Relaxed structures from a DFT study of La on Si's site near the interface of SiO2 on Si3N4

They can include metastable forms and reference structures, such as a clean host or a free molecule. Learned potentials proposed many of the starting structures, and made any amorphous part.

A periodic cell (H11LaN81O75Si96, net moment 1 μB), relaxed in r2SCAN:
264
Lattice="11.3 0 0 0 11.3 0 0.0291 0.0511 25.4063" pbc="T T T"
Si 1.09 8.042 0.065
O 8.486 8.974 0.143
O 6.346 10.213 0.156
O 9.086 5.878 0.342
Si 6.942 8.701 0.297
Si 3.224 9.83 0.317
O 10.561 10.655 0.346
N 1.915 6.673 0.377
N 10.744 7.933 0.463
Si 9.645 2.216 0.687
O 5.008 6.049 0.75
N 4.26 8.512 0.825
N 1.688 9.411 0.918
Si 1.136 1.934 1.003
O 11.079 2.888 0.981
Si 6.071 4.874 1.021
Si 3.439 3.9 1.053
N 3.798 11.234 1.099
N 8.322 3.087 1.237
Si 5.522 10.974 1.282
O 2.533 2.578 1.426
Si 10.072 6.632 1.383
N 6.255 1.115 1.591
N 5.049 3.59 1.642
N 9.256 0.863 1.9
Si 1.62 6.194 1.899
N 6.669 8.054 1.894
Si 10.646 11.141 1.918
N 11.278 5.56 1.978
Si 7.763 1.623 2.07
N 0.691 0.901 2.287
N 2.763 4.967 2.252
N 7.121 5.321 2.368
Si 5.064 8.51 2.389
Si 1.342 9.247 2.606
Si 5.488 2.268 2.651
Si 8.046 3.927 2.7
N 5.234 10.147 2.832
Si 7.427 6.937 2.917
N 9.181 7.079 2.92
H 10.303 9.057 2.946
N 10.999 9.794 2.902
Si 3.775 11.098 2.88
N 1.524 7.599 3.094
N 7.063 2.631 3.373
Si 11.04 4.649 3.394
H 3.683 6.952 3.468
N 2.422 10.242 3.536
N 4.291 1.358 3.599
N 0.935 3.469 3.729
N 9.502 3.924 3.658
N 4.466 7.545 3.707
H 9.736 1.504 3.832
Si 0.733 1.751 3.845
Si 2.464 4.282 3.765
N 10.475 1.403 4.515
Si 9.731 6.749 4.541
N 11.218 6.008 4.647
N 6.9 7.232 4.612
N 2.485 5.703 4.684
Si 1.401 6.947 4.695
N 1.967 1.188 4.951
N 3.47 3.559 4.974
Si 3.543 1.903 5.093
Si 1.921 10.757 5.107
H 7.383 2.436 5.172
Si 5.279 7.186 5.167
N 8.58 5.521 5.29
Si 9.077 3.882 5.351
N 0.354 10.424 5.682
Si 10.312 0.329 5.776
N 8.047 2.668 5.927
Si 3.325 5.001 5.932
N 9.303 7.791 5.868
N 4.889 5.675 6.046
Si 7.849 6.843 5.996
H 10.942 4.886 6.23
N 1.894 7.714 6.203
N 3.096 10.163 6.254
N 8.943 10.698 6.272
H 5.575 10.688 6.428
N 5.114 8.283 6.548
N 10.228 4.234 6.564
N 4.201 1.556 6.681
Si 3.39 8.539 6.782
Si 9.329 9.109 6.906
Si 4.303 11.154 6.971
N 10.755 0.871 7.313
N 2.292 5.185 7.351
N 7.032 6.559 7.446
Si 0.387 10.66 7.38
Si 7.47 2.49 7.532
Si 5.808 5.277 7.454
N 6.08 3.552 7.653
Si 1.858 6.815 7.723
N 7.727 9.174 7.757
Si 8.003 10.913 7.751
N 6.815 0.878 7.925
Si 6.354 8.152 7.869
N 10.783 9.312 7.96
Si 4.681 2.562 8.084
N 1.649 0.233 8.162
N 0.582 3.192 8.234
Si 10.253 3.817 8.218
N 3.202 7.702 8.317
Si 0.545 1.517 8.406
N 8.935 2.738 8.484
Si 1.972 4.088 8.613
N 4.236 10.861 8.704
N 3.262 3.091 8.879
N 4.915 5.543 8.871
N 0.615 6.976 8.933
Si 5.678 0.389 9.246
N 8.902 11.194 9.193
Si 0.262 8.624 9.303
Si 4.312 7.025 9.449
Si 2.616 10.981 9.444
N 10.216 4.912 9.527
N 5.635 8.157 9.476
Si 9.417 1.497 9.593
H 5.289 4.99 9.635
N 5.109 1.88 9.713
N 1.714 9.559 9.876
N 11.108 1.327 9.975
H 9.345 4.933 10.04
N 1.704 4.832 10.155
Si 0.255 5.765 10.181
N 6.485 10.662 10.304
Si 3.575 2.308 10.423
N 2.429 1.002 10.685
Si 8.07 11.197 10.682
N 10.91 8.7 10.89
Si 5.877 9.154 10.853
N 8.449 1.603 10.989
N 3.858 6.503 11.038
H 8.795 7.072 11.027
Si 0.661 0.885 11.383
Si 2.922 5.027 11.351
Si 1.179 9.227 11.472
N 3.665 3.485 11.719
N 11.162 6.26 11.819
Si 9.971 7.556 11.762
O 7.052 8.752 11.937
N 4.471 9.184 11.916
N 8.711 10.774 12.242
Si 3.763 7.647 12.324
N 0.947 10.693 12.28
N 2.032 8.02 12.406
Si 9.084 1.19 12.505
N 10.787 1.614 12.609
O 2.218 5.414 12.777
O 5.6 4.74 12.947
Si 1.141 6.616 12.929
Si 7.446 9.947 13.013
N 6.09 11.068 13.043
Si 4.519 3.539 13.271
N 9.611 8.161 13.326
Si 4.61 10.251 13.323
H 10.187 8.971 13.537
O 3.259 11.13 13.538
O 5.402 2.242 13.602
O 8.039 1.648 13.689
N 4.645 7.053 13.763
Si 1.694 10.752 13.81
Si 6 5.962 13.932
O 7.449 6.749 13.906
Si 6.506 1.149 13.972
Si 0.115 1.895 14.152
O 1.203 3.079 14.207
O 0.815 6.875 14.508
Si 8.412 7.936 14.533
O 0.907 0.566 14.639
O 3.599 3.733 14.642
O 1.494 9.425 14.682
N 7.575 9.443 14.661
N 4.845 9.543 14.901
O 10.262 2.194 15.222
O 6.178 5.158 15.342
Si 4.502 7.918 15.257
Si 2.246 3.274 15.448
O 6.387 0.528 15.484
Si 1.506 8.015 15.456
Si 6.281 10.186 15.639
O 3.027 7.631 15.835
O 9.114 7.738 15.974
O 2.407 1.853 16.276
O 5.604 7.388 16.352
O 1.522 4.347 16.484
Si 6.304 5.957 16.741
Si 10.227 1.968 16.818
O 10.479 5.747 16.846
O 0.779 8.216 16.876
O 8.72 1.547 17.14
O 6.134 9.932 17.24
O 0.06 0.915 17.268
Si 9.289 6.764 17.255
Si 1.668 0.858 17.395
Si 0.199 4.635 17.425
O 7.801 6.092 17.356
O 1.952 10.532 17.503
O 10.593 3.321 17.593
O 5.442 5.114 17.78
Si 1.194 9.205 18.108
O 4.627 2.764 18.422
Si 7.931 1.761 18.528
O 7.231 3.225 18.581
Si 5.804 10.73 18.621
O 6.788 0.676 18.679
O 9.676 7.467 18.676
O 4.344 0.118 18.778
O 2.225 1.528 18.767
Si 5.756 3.879 18.763
O 11.088 9.663 18.768
O 0.584 5.081 18.925
Si 3.792 1.594 19.175
O 2.063 8.29 19.172
Si 9.967 8.806 19.576
O 9.009 1.446 19.676
O 8.54 9.527 19.762
O 6.006 9.765 19.909
O 5.683 4.552 20.221
O 3.833 6.542 20.352
Si 0.71 4.879 20.515
Si 2.479 7.446 20.508
O 3.892 2.02 20.734
O 1.846 3.758 20.759
Si 7.339 9.773 20.844
O 1.322 6.347 21.013
O 10.593 8.697 21.085
Si 8.873 0.945 21.215
Si 4.854 5.553 21.178
O 10.673 4.435 21.352
O 7.569 11.277 21.453
O 10.124 11.283 21.544
Si 3.084 3.119 21.595
O 2.745 8.498 21.707
O 8.798 2.373 21.982
O 3.942 4.465 22.027
O 7.277 8.63 21.981
O 5.882 6.407 22.053
Si 10.788 9.95 22.15
O 1.055 10.32 22.378
Si 10.012 3.366 22.473
O 11.135 2.213 22.735
O 2.517 2.354 22.869
Si 6.881 7.35 22.933
Si 2.152 9.287 22.992
O 8.194 6.437 23.265
O 10.077 9.492 23.526
Si 1.119 2.496 23.693
O 9.317 4.184 23.703
La 2.169 5.678 23.659
O 3.885 7.116 23.814
O 1.222 8.239 23.831
O 0.803 3.982 24.142
O 3.168 9.96 24.067
Si 8.385 5.305 24.431
N 6.303 7.809 24.47
H 9.549 1.713 24.749
O 1.24 1.403 24.9
O 3.45 4.291 24.936
O 6.941 4.791 25.005
Si 4.754 7.322 25.105
Si 10.001 9.335 25.131

A periodic cell (H11LaN81O75Si96, net moment 1 μB), relaxed in r2SCAN:
264
Lattice="11.3 0 0 0 11.3 0 0.0291 0.0511 25.4063" pbc="T T T"
Si 1.063 8.033 0.052
O 8.457 8.966 0.102
O 6.314 10.186 0.133
Si 6.915 8.677 0.27
Si 3.214 9.803 0.306
O 10.546 10.646 0.324
O 9.043 5.889 0.358
N 1.865 6.646 0.363
N 10.718 7.93 0.452
Si 9.659 2.231 0.655
O 4.944 5.975 0.679
N 4.232 8.467 0.803
O 11.116 2.892 0.907
N 1.673 9.395 0.905
Si 1.157 1.922 1.007
Si 6.058 4.854 0.989
Si 3.392 3.875 1.086
N 3.785 11.212 1.086
N 8.331 3.092 1.217
Si 5.51 10.956 1.265
Si 10.044 6.633 1.38
O 2.532 2.543 1.54
N 6.252 1.096 1.565
N 5.025 3.563 1.593
N 9.257 0.874 1.87
Si 1.592 6.189 1.899
N 6.642 8.023 1.865
Si 10.628 11.134 1.895
Si 7.76 1.624 2.033
N 11.252 5.554 1.973
N 0.667 0.894 2.271
N 2.741 4.969 2.26
N 7.085 5.308 2.354
Si 5.042 8.483 2.366
Si 5.477 2.247 2.623
Si 1.323 9.241 2.595
Si 8.029 3.924 2.681
N 5.22 10.121 2.81
Si 7.403 6.922 2.904
N 9.155 7.075 2.916
H 10.285 9.053 2.931
N 10.98 9.79 2.885
Si 3.766 11.08 2.87
N 1.504 7.593 3.086
N 7.048 2.623 3.339
Si 11.014 4.652 3.396
H 3.667 6.927 3.459
N 2.406 10.233 3.523
N 4.294 1.337 3.59
N 0.903 3.468 3.73
N 9.478 3.924 3.651
N 4.448 7.525 3.691
H 9.716 1.499 3.823
Si 0.714 1.745 3.834
Si 2.433 4.275 3.77
N 10.458 1.393 4.502
Si 9.708 6.752 4.536
N 11.196 6.011 4.642
N 6.88 7.226 4.599
N 2.459 5.696 4.687
Si 1.382 6.946 4.693
N 1.956 1.183 4.931
N 3.453 3.552 4.963
Si 3.536 1.894 5.078
Si 1.908 10.753 5.096
H 7.363 2.427 5.165
Si 5.26 7.179 5.157
Si 9.054 3.882 5.344
N 8.56 5.521 5.285
N 0.342 10.422 5.673
Si 10.297 0.326 5.77
N 8.028 2.665 5.916
Si 3.309 4.995 5.928
N 9.281 7.793 5.861
N 4.872 5.669 6.038
Si 7.828 6.844 5.988
H 10.924 4.882 6.224
N 1.879 7.713 6.198
N 3.083 10.162 6.242
N 8.93 10.696 6.268
H 5.562 10.685 6.42
N 5.099 8.28 6.536
N 10.209 4.231 6.556
N 4.189 1.553 6.669
Si 3.376 8.538 6.775
Si 9.313 9.108 6.903
Si 4.291 11.152 6.963
N 10.744 0.87 7.305
N 2.279 5.182 7.347
Si 5.792 5.275 7.449
N 7.014 6.559 7.438
Si 0.375 10.658 7.373
Si 7.456 2.487 7.526
N 6.066 3.55 7.646
Si 1.846 6.813 7.719
Si 7.991 10.912 7.748
N 7.712 9.173 7.753
N 6.801 0.877 7.918
Si 6.338 8.152 7.864
N 10.771 9.31 7.954
Si 4.667 2.559 8.076
N 1.638 0.232 8.155
N 0.568 3.19 8.227
Si 10.239 3.815 8.213
N 3.191 7.7 8.309
Si 0.533 1.515 8.401
N 8.921 2.736 8.476
Si 1.959 4.085 8.609
N 4.223 10.86 8.695
N 3.249 3.087 8.871
N 4.902 5.543 8.866
N 0.604 6.974 8.928
Si 5.666 0.387 9.24
N 8.889 11.195 9.189
Si 0.252 8.624 9.299
Si 4.3 7.026 9.446
Si 2.604 10.981 9.438
N 10.206 4.909 9.522
N 5.622 8.159 9.472
Si 9.406 1.497 9.59
H 5.276 4.989 9.629
N 5.097 1.879 9.704
N 1.704 9.559 9.869
N 11.098 1.326 9.972
H 9.335 4.936 10.033
N 1.694 4.831 10.15
Si 0.245 5.763 10.178
N 6.475 10.663 10.299
Si 3.565 2.307 10.416
N 2.418 1.002 10.678
Si 8.059 11.199 10.681
N 10.902 8.701 10.885
Si 5.869 9.154 10.852
N 8.442 1.604 10.986
N 3.849 6.504 11.035
H 8.789 7.07 11.021
Si 2.914 5.027 11.347
Si 0.651 0.885 11.383
Si 1.172 9.226 11.467
N 3.66 3.485 11.711
N 11.154 6.26 11.815
Si 9.964 7.556 11.757
O 7.049 8.754 11.931
N 4.467 9.185 11.917
N 8.706 10.775 12.237
Si 3.757 7.649 12.323
N 0.945 10.692 12.277
N 2.025 8.018 12.398
Si 9.08 1.19 12.503
N 10.782 1.612 12.612
O 2.21 5.411 12.773
O 5.591 4.743 12.944
Si 1.135 6.616 12.926
Si 7.444 9.946 13.013
N 6.091 11.069 13.04
Si 4.516 3.537 13.264
N 9.604 8.162 13.318
Si 4.612 10.252 13.327
H 10.185 8.968 13.533
O 3.26 11.132 13.532
O 5.401 2.241 13.591
O 8.037 1.652 13.684
N 4.642 7.06 13.761
Si 1.696 10.75 13.807
Si 5.993 5.965 13.931
O 7.445 6.749 13.903
Si 6.505 1.15 13.97
Si 0.106 1.885 14.162
O 1.187 3.076 14.223
O 0.817 6.876 14.506
Si 8.411 7.934 14.531
O 0.911 0.56 14.638
O 3.593 3.725 14.631
O 1.505 9.42 14.674
N 7.576 9.443 14.66
N 4.849 9.552 14.909
O 10.251 2.156 15.237
O 6.166 5.162 15.342
Si 4.505 7.926 15.257
O 6.393 0.533 15.482
Si 2.246 3.27 15.451
Si 1.51 8.014 15.456
Si 6.291 10.191 15.65
O 3.032 7.631 15.836
O 9.126 7.732 15.962
O 2.413 1.851 16.282
O 5.617 7.402 16.344
O 1.542 4.357 16.481
Si 6.309 5.968 16.737
Si 10.244 1.958 16.84
O 10.498 5.753 16.855
O 0.782 8.22 16.872
O 8.75 1.537 17.204
Si 9.298 6.764 17.249
O 0.082 0.913 17.289
O 7.81 6.09 17.338
O 6.172 9.95 17.256
Si 1.689 0.856 17.411
Si 0.222 4.64 17.428
O 1.969 10.528 17.512
O 10.618 3.325 17.582
O 5.439 5.146 17.786
Si 1.201 9.204 18.11
O 4.634 2.782 18.395
Si 7.953 1.8 18.581
O 7.233 3.256 18.555
Si 5.845 10.749 18.641
O 6.82 0.7 18.721
O 9.671 7.475 18.667
O 4.377 0.129 18.761
O 2.257 1.525 18.779
Si 5.76 3.897 18.75
O 11.096 9.66 18.771
O 0.624 5.072 18.926
Si 3.829 1.602 19.163
O 2.068 8.28 19.168
Si 9.973 8.802 19.579
O 8.997 1.57 19.768
O 8.554 9.532 19.782
O 6.037 9.807 19.946
O 5.68 4.548 20.218
O 3.859 6.55 20.326
Si 0.766 4.843 20.513
Si 2.498 7.434 20.497
O 3.974 2.03 20.723
O 1.942 3.75 20.73
Si 7.377 9.826 20.88
O 1.367 6.321 21.021
O 10.62 8.648 21.076
Si 4.877 5.575 21.169
Si 8.939 1 21.294
O 10.775 4.365 21.369
O 10.123 11.205 21.453
O 7.612 11.326 21.495
Si 3.175 3.137 21.581
O 2.762 8.485 21.699
O 5.91 6.444 22.016
O 7.309 8.672 22.015
O 3.982 4.5 22.056
Si 10.795 9.922 22.121
O 8.991 2.354 22.165
O 1.06 10.3 22.373
O 11.291 1.917 22.575
Si 10.309 3.33 22.651
O 2.648 2.378 22.882
Si 6.905 7.363 22.919
Si 2.151 9.263 22.977
O 8.203 6.443 23.274
O 10.081 9.481 23.505
Si 1.184 2.335 23.567
O 0.511 3.827 23.736
O 9.355 4.185 23.749
La 2.084 5.647 23.662
O 3.84 7.026 23.788
O 1.218 8.212 23.817
O 3.166 9.928 24.058
Si 8.395 5.286 24.42
N 6.266 7.789 24.446
H 9.568 1.715 24.721
O 1.346 1.424 24.9
O 3.162 4.183 24.967
O 6.936 4.778 24.986
Si 4.723 7.284 25.064
Si 9.977 9.327 25.105

A periodic cell (H11LaN81O75Si96, charge -1), relaxed in r2SCAN:
264
Lattice="11.3 0 0 0 11.3 0 0.0291 0.0511 25.4063" pbc="T T T"
Si 1.082 8.051 0.072
O 8.476 8.985 0.116
O 6.338 10.228 0.148
O 9.095 5.89 0.328
Si 6.934 8.714 0.294
Si 3.223 9.84 0.318
N 1.902 6.679 0.384
O 10.557 10.669 0.354
N 10.738 7.943 0.462
Si 9.635 2.238 0.702
O 5.003 6.046 0.729
N 4.254 8.52 0.815
N 1.686 9.419 0.917
Si 1.138 1.936 0.998
O 11.087 2.893 0.958
Si 6.081 4.888 1.032
Si 3.437 3.91 1.056
N 3.797 11.248 1.091
N 8.328 3.123 1.271
Si 5.525 10.995 1.281
O 2.537 2.58 1.415
Si 10.058 6.645 1.395
N 6.262 1.134 1.593
N 5.047 3.602 1.636
N 9.248 0.88 1.884
Si 1.602 6.194 1.907
N 6.655 8.062 1.876
Si 10.633 11.162 1.934
N 11.265 5.558 1.98
Si 7.767 1.652 2.089
N 0.701 0.902 2.275
N 2.753 4.972 2.251
N 7.113 5.346 2.377
Si 5.059 8.525 2.384
Si 1.333 9.254 2.609
Si 5.488 2.283 2.653
Si 8.047 3.96 2.751
N 5.232 10.164 2.821
Si 7.412 6.968 2.938
N 9.172 7.114 2.895
N 10.995 9.804 2.898
Si 3.772 11.109 2.876
H 10.297 9.07 2.97
N 1.508 7.603 3.098
N 7.05 2.65 3.388
Si 11.032 4.639 3.404
H 3.589 7.06 3.477
N 2.422 10.246 3.532
N 4.287 1.369 3.593
N 0.939 3.461 3.717
N 9.521 3.887 3.686
N 4.428 7.576 3.694
Si 0.74 1.745 3.84
Si 2.457 4.285 3.767
H 9.73 1.808 4.029
N 10.497 1.351 4.494
Si 9.684 6.715 4.524
N 11.191 6.004 4.637
N 6.85 7.386 4.591
N 2.459 5.703 4.687
Si 1.364 6.941 4.702
N 1.974 1.186 4.947
N 3.472 3.566 4.972
Si 3.544 1.91 5.093
N 8.466 5.548 5.126
Si 5.261 7.241 5.148
Si 1.92 10.758 5.107
H 7.401 2.497 5.181
Si 9.064 4.003 5.405
N 0.353 10.429 5.681
Si 10.307 0.328 5.783
N 8.072 2.711 5.934
Si 3.322 5.013 5.926
Si 7.809 6.838 5.921
N 9.289 7.777 5.85
N 4.88 5.698 6.024
N 1.876 7.705 6.215
H 10.928 4.915 6.303
N 3.086 10.158 6.256
N 8.943 10.69 6.273
H 5.572 10.695 6.405
N 10.228 4.242 6.602
N 5.085 8.296 6.566
N 4.199 1.555 6.682
Si 3.371 8.535 6.797
Si 9.312 9.085 6.885
Si 4.302 11.149 6.961
N 10.749 0.854 7.332
N 2.295 5.174 7.357
Si 5.808 5.284 7.422
N 7.027 6.56 7.406
Si 0.378 10.644 7.381
Si 7.489 2.496 7.526
N 6.084 3.554 7.646
Si 1.847 6.799 7.73
Si 8.006 10.902 7.745
Si 6.348 8.143 7.849
N 7.717 9.17 7.752
N 6.822 0.875 7.921
N 10.777 9.293 7.957
Si 4.697 2.562 8.081
N 1.649 0.21 8.163
Si 10.278 3.789 8.207
N 0.613 3.157 8.277
N 3.183 7.693 8.332
Si 0.552 1.496 8.417
N 8.943 2.72 8.497
Si 1.982 4.069 8.617
N 4.241 10.854 8.698
N 3.288 3.094 8.889
N 4.921 5.543 8.851
N 0.605 6.957 8.945
Si 5.687 0.381 9.236
N 8.898 11.175 9.196
Si 0.256 8.608 9.3
Si 4.314 7.016 9.439
Si 2.622 10.965 9.438
N 5.636 8.147 9.47
Si 9.421 1.477 9.589
N 10.241 4.855 9.558
H 5.304 4.986 9.606
N 5.124 1.869 9.715
N 1.714 9.547 9.88
N 11.105 1.283 9.985
H 9.362 4.886 10.052
N 1.723 4.83 10.16
Si 0.259 5.737 10.187
N 6.482 10.655 10.31
Si 3.589 2.295 10.417
N 2.438 0.988 10.684
Si 8.07 11.184 10.679
Si 5.88 9.141 10.841
N 10.913 8.687 10.896
N 8.454 1.585 10.993
N 3.878 6.49 11.04
H 8.803 7.051 11.039
Si 2.937 5.017 11.349
Si 0.669 0.865 11.379
Si 1.184 9.212 11.47
N 3.677 3.47 11.725
N 11.172 6.244 11.831
Si 9.983 7.538 11.766
O 7.05 8.737 11.937
N 4.476 9.173 11.917
N 8.715 10.755 12.243
Si 3.771 7.634 12.319
N 0.955 10.676 12.287
N 2.042 8.008 12.411
Si 9.091 1.17 12.502
N 10.792 1.594 12.615
O 2.238 5.404 12.783
Si 1.155 6.602 12.929
O 5.613 4.726 12.956
Si 7.447 9.933 13.007
N 6.095 11.057 13.049
Si 4.527 3.525 13.269
N 9.621 8.146 13.331
Si 4.614 10.239 13.319
H 10.189 8.964 13.532
O 3.266 11.122 13.545
O 5.412 2.232 13.613
O 8.05 1.63 13.694
N 4.655 7.042 13.767
Si 1.701 10.739 13.811
Si 6.007 5.951 13.935
O 7.459 6.735 13.915
Si 6.516 1.137 13.973
Si 0.122 1.879 14.151
O 1.21 3.065 14.208
O 0.83 6.86 14.512
Si 8.42 7.927 14.533
O 0.917 0.553 14.647
O 3.608 3.72 14.646
O 1.506 9.415 14.69
N 7.579 9.43 14.66
N 4.848 9.534 14.902
O 10.275 2.188 15.227
Si 4.51 7.909 15.256
Si 2.252 3.265 15.446
O 6.184 5.15 15.35
O 6.396 0.518 15.487
Si 1.517 8.002 15.457
Si 6.286 10.176 15.635
O 3.038 7.62 15.842
O 9.117 7.734 15.98
O 2.41 1.847 16.283
O 5.612 7.383 16.356
O 1.528 4.341 16.482
Si 6.31 5.953 16.745
Si 10.235 1.965 16.82
O 10.482 5.74 16.846
O 0.787 8.204 16.877
O 8.724 1.554 17.139
O 6.139 9.926 17.238
O 0.062 0.908 17.277
Si 9.294 6.759 17.257
Si 1.671 0.851 17.398
Si 0.208 4.632 17.425
O 7.807 6.085 17.361
O 1.955 10.524 17.506
O 10.604 3.316 17.597
O 5.445 5.116 17.787
Si 1.198 9.195 18.108
O 4.628 2.764 18.417
Si 7.935 1.763 18.527
O 7.23 3.225 18.585
Si 5.809 10.728 18.616
O 6.792 0.676 18.67
O 9.682 7.459 18.68
O 4.35 0.119 18.774
O 2.229 1.52 18.77
Si 5.755 3.878 18.768
O 11.091 9.653 18.766
O 0.592 5.083 18.923
Si 3.796 1.593 19.174
O 2.067 8.283 19.173
Si 9.971 8.8 19.58
O 9.012 1.446 19.672
O 8.543 9.523 19.754
O 6.01 9.767 19.905
O 5.677 4.547 20.226
O 3.832 6.537 20.353
Si 0.715 4.873 20.515
Si 2.48 7.442 20.514
O 3.903 2.024 20.731
O 1.858 3.756 20.744
Si 7.344 9.771 20.841
O 1.32 6.344 21.013
O 10.592 8.692 21.088
Si 8.879 0.945 21.214
Si 4.853 5.552 21.187
O 10.678 4.42 21.341
O 7.573 11.278 21.444
O 10.126 11.273 21.525
Si 3.087 3.119 21.595
O 2.745 8.498 21.706
O 8.801 2.372 21.978
O 3.942 4.464 22.034
O 5.884 6.412 22.047
O 7.282 8.628 21.972
Si 10.791 9.949 22.153
O 1.06 10.319 22.365
Si 10.022 3.361 22.48
O 11.131 2.185 22.717
O 2.514 2.338 22.854
Si 6.881 7.353 22.936
Si 2.153 9.29 22.995
O 8.192 6.438 23.259
O 10.085 9.507 23.53
Si 1.113 2.485 23.675
O 9.311 4.19 23.689
La 2.157 5.692 23.679
O 3.885 7.12 23.805
O 1.222 8.246 23.833
O 0.775 3.981 24.072
O 3.167 9.971 24.062
Si 8.386 5.31 24.434
N 6.296 7.824 24.46
H 9.522 1.76 24.753
O 1.246 1.409 24.89
O 3.419 4.29 24.934
O 6.943 4.798 25.005
Si 4.751 7.33 25.101
Si 9.999 9.349 25.142
